Simulation summary

scandium titanium ruthenium arsenide Sc2Ti2Ru7As6 in Fmmm, No. 69 by r2SCAN (remark: the magnetic order is undecided) → net magnetic moment 0.1 μB/atom
AlAgSi2S6 in Cc, No. 9 by PBE → net magnetic moment 0.0 μB/atom
nickel palladium germanide NiPdGe in P4/nmm, No. 129 by PBE → net magnetic moment 0.0 μB/atom
TlHgF3 in Pnma by r2SCAN → net magnetic moment 0.0 μB/atom